First-principles data

1. bare Al(111), ordered monolayer of the phosphonic acid C8H19O3P (R-PO(OH)2 → RPO3H* + ½ H2, R = octyl), 4.84 molecules per nm², 1 per cell: r2SCAN+rVV10 on rev-vdW-DF2 geometries (remark: not checked against measurements) substrate workfunction (WF) before SAM deposition 4.21 eV
2. clean rhodium (111) surface, ordered monolayer of the amine C6H7N (R-NH2 → RNH2*, R = phenyl), 4.6 molecules per nm², 2 per cell: r2SCAN+rVV10 on rev-vdW-DF2 geometries (remark: not checked against measurements) substrate workfunction (WF) before SAM deposition 5.25 eV
3. clean copper (100) surface, ordered monolayer of the phosphonic acid C6H2F5O3P (R-PO(OH)2 → RPO3H* + ½ H2, R = pentafluorophenyl), 2.63 molecules per nm², 1 per cell: optB88-vdW on rev-vdW-DF2 geometries (remark: not checked against measurements; noisy by about 0.05 eV) substrate workfunction (WF) before SAM deposition 4.83 eV
4. bare Ta(110), ordered monolayer of the thiol C11H22S (R-SH → RS* + ½ H2, R = undec-10-enyl), 3.72 molecules per nm², 2 per cell: optB88-vdW on rev-vdW-DF2 geometries (remark: not checked against measurements; noisy by about 0.05 eV) substrate workfunction (WF) before SAM deposition 4.98 eV
5. clean iridium (111) surface, ordered monolayer of the amine C6H7N (R-NH2 → RNH2*, R = phenyl), 3.93 molecules per nm², 2 per cell: r2SCAN+rVV10 on rev-vdW-DF2 geometries (remark: not checked against measurements) substrate workfunction (WF) before SAM deposition 5.64 eV
6. uncoated RuO$_{2}$(110) substrate, ordered monolayer of the sulfonic acid C4H10O3S (R-SO3H → RSO3* + H*, R = butyl, H* on a surface anion), 3.4 molecules per nm², 2 per cell: r2SCAN+rVV10 on rev-vdW-DF2 geometries (remark: not checked against measurements; r2SCAN+rVV10's magnetism here may be an artefact) substrate workfunction (WF) before SAM deposition 5.62 eV
7. clean platinum (111) surface, ordered monolayer of the phosphonic acid C18H39O3P (R-PO(OH)2 → RPO3H* + ½ H2, R = octadecyl), 4.28 molecules per nm², 2 per cell: optB88-vdW on rev-vdW-DF2 geometries (remark: not checked against measurements; noisy by about 0.05 eV) substrate workfunction (WF) before SAM deposition 5.98 eV
8. bare θ-TaN(0001), ending in Ta, ordered monolayer of the thiol C12H26S (R-SH → RS* + ½ H2, R = dodecyl), 4.48 molecules per nm², 1 per cell: rev-vdW-DF2 (remark: not checked against measurements) substrate workfunction (WF) before SAM deposition 5.31 eV
9. uncoated RuAl(110) substrate, ordered monolayer of the phosphonic acid C7H9O3P (R-PO(OH)2 → RPO3H* + ½ H2, R = benzyl), 3.19 molecules per nm², 2 per cell: optB88-vdW on rev-vdW-DF2 geometries (remark: not checked against measurements; r2SCAN+rVV10's magnetism here may be an artefact; noisy by about 0.05 eV) substrate workfunction (WF) before SAM deposition 4.92 eV
10. clean rhenium (0001) surface, ordered monolayer of the carboxylic acid C7H6O2 (R-COOH → RCOO* + ½ H2, R = phenyl), 3.81 molecules per nm², 2 per cell: rev-vdW-DF2 (remark: not checked against measurements) substrate workfunction (WF) before SAM deposition 5.28 eV
11. clean silver (111) surface, ordered monolayer of the amine C12H27N (R-NH2 → RNH2*, R = dodecyl), 5.56 molecules per nm², 2 per cell: rev-vdW-DF2 (remark: not checked against measurements) substrate workfunction (WF) before SAM deposition 4.77 eV